Computed values

the reaction MoCl3* → MoCl2* + Cl* on Si-terminated Mo5Si3(110) by rev-vdW-DF2 (remark: this method puts whole depositions too far uphill) => surface reaction energy ΔE, each adsorbate in its own cell -0.23 eV
gaseous AlCl2(OEt), name: dichloro(ethoxo)aluminium by CCSD(T)//ωB97X-D3(BJ) (remark: not checked against measurements) => vertical ionization energy 11.04 eV, adiabatic ionization energy (AIE) 10.23 eV, adiabatic electron affinity 0.91 eV, anion VDE 2.33 eV
anatase TiO2 with 1 Ge for Ti in 16 formula units, stress-free, space group P-4m2, the ideal anatase cell's axes a ≤ b by DFT-PBEsol (remark: the same calculation in r2SCAN+rVV10 missed its lab check) => soft-mode frequency ω_s in the a direction 228 cm-1, wavenumber of the soft transverse optical phonon polarised along b 228 cm-1, soft-mode wavenumber along c 325 cm-1, a-axis soft-mode contribution normalized to the a-axis ionic dielectric constant 0.13, b-axis soft-mode contribution normalized to the b-axis ionic dielectric constant 0.13, soft-mode fraction of the ionic dielectric constant along c 0.23
β-Si3N4(0001) surface terminated with 6.0 NH2 and 6.0 NH per nm², band of the symmetric Si-C stretch of CH3 bonded to Si (mixed with the rock of CH3 bonded to Si; 2 modes per cell) at the reacting site after the step N-H* + SiMe3(NMe2) → N-SiMe2(NMe2)* + CH4, computational cell 1.5 nm² in area by r2SCAN+rVV10 (remark: such values missed their lab check in r2SCAN+rVV10; the product may have lower forms) => intensity-weighted band centre (harmonic) 692 cm-1
Hf0.5Zr0.5O2, tetragonal, S.G. P42/nmc, N on 6.25% of anion sites, compensating O vacancies on 3.12% of O sites, stress-free, Hf16Zr16O58N4 SQS supercell, one configuration by DFT-PBEsol (remark: the same calculation in r2SCAN+rVV10 missed its lab check; the tetragonal cell is distorted, and is tetragonal only on average; the cell is held, and may deform if free) => mean static k value at fixed strain 39.4, minimum principal static dielectric constant (clamped, constant strain) 24.2, intermediate principal low-frequency dielectric constant at constant strain, ionic plus electronic 46.3, largest principal static relative permittivity ε^S 47.6
fluorinated ZnO(10-10) in the wurtzite structure, 11.9×10¹⁴ F/cm², ligand transfer F* + SOCl2 → Cl* + SOFCl, which hands Cl to a top Zn atom (originally bonded to 4 F and 1 O), periodic surface cell, 1.34 nm² in area by ωB97M-V//r2SCAN+rVV10 (remark: r2SCAN+rVV10 missed its lab check on barriers; the surface is metastable, as it has a lower form) => intrinsic activation energy (relative to the adsorbed reactant) 0.75 eV, TS energy relative to separated reactants 0.19 eV, E_TS − E_products(ads) 0.66 eV
amorphous In-Ga-Zn-O (In:Ga:Zn = 3:1:2), Ga atom (bonded to 4 O; 3.61 Å from the defect) at interstitial H (charge -1; as H on metal; nearest metals In at 1.7 Å, In at 3.1 Å, In at 3.3 Å, Ga at 3.6 Å and Zn at 3.7 Å) by HSE06 on r2SCAN geometries (remark: such values missed their lab check; a learned potential made the glass; usually not the lowest form at this charge) => NQCC C_Q for Ga-71 -10.6 MHz
orthorhombic tantalum(V) nitride (space group Cmcm, no. 63), silicon-for-nitrogen substitution (Si_N), site 8f (4 × Ta, mean bond length 2.12 Å) by r2SCAN with HSE06 band edges (remark: a lower state may be missing; an unsure finite-size correction; this method missed its lab check) => transition level ε(5+/7+) measured from the VBM 1.63 eV, transition level ε(5+/7+) measured down from the CBM 0.64 eV
amorphous In-Ga-Zn-O (In:Ga:Zn = 1:3:6), O atom (bonded to 1 In, 1 Ga and 2 Zn at 1.85 to 2.63 Å), defect-free, melt-quenched sample 2 by LAK on r2SCAN geometries (remark: such values missed their lab check; a learned potential made the glass) => ¹⁷O NMR quadrupolar coupling parameter C_Q 2.64 MHz
gaseous LaF2⁻, singlet, anion of: lanthanum difluoride by r2SCAN-D4//ωB97X-D3(BJ) (remark: the ion may have a lower form) => S–T gap E_triplet − E_singlet (without ZPVE) 0.18 eV
the reaction C2H5* + O* → C2H4* + OH* on Co(0001) by harmonic transition-state theory on rev-vdW-DF2 (remark: this method missed its lab check on barriers) => log10 k_fwd (s⁻¹ per site, unit coverages) at 200 °C 4.5, log10 k_fwd (s⁻¹ per site, unit coverages) at 300 °C 6.0, log10 k_fwd (s⁻¹ per site, unit coverages) at 400 °C 7.0, log10(k_rev/s⁻¹) at 300 °C, per site at unit coverages 5.5
isolated neutral Mn–Ga diatomic system, lowest-energy state found, ratio of the interatomic potential to the unscreened nuclear repulsion by scalar-relativistic r2SCAN (remark: not checked against measurements) => interatomic screening function at 0.6 Å separation 0.0356, interatomic screening function at 0.7 Å separation 0.0244, interatomic screening function at 0.8 Å separation 0.0172, interatomic screening function at 0.9 Å separation 0.0121, interatomic screening function at 1 Å separation 0.00844, interatomic screening function at 1.1 Å separation 0.00591